{"compound": "[TaCl(OH)4(H2O)] species in an aqueous medium", "system": "singlet with an octahedral ligand arrangement", "method": "ωB97M-V/SMD//B3LYP-D4 with no outer waters", "Wiberg index for the tantalum–chlorine bond": 0.56, "Ta–OH Wiberg bond index (min)": 0.89, "highest WBI among the Ta–OH bonds": 0.99, "Wiberg bond order between Ta and coordinated water": 0.29}
{"compound": "aqueous-phase [TaCl6]−", "system": "singlet with an octahedral ligand arrangement", "method": "ωB97M-V/SMD//B3LYP-D4 with no outer waters", "Wiberg index for the tantalum–chlorine bond": 0.83}